Computed values

compound & functional & magnetization M [μ_B/atom] \\
\hline
olivine lithium manganese phosphate & PW91 & 0.71 \\